Within HSE06 hybrid DFT, K$_3$Pt$_2$O$_4$ [Cmcm] is found to have a calculated direct gap E$_g$^dir of 0.79 eV.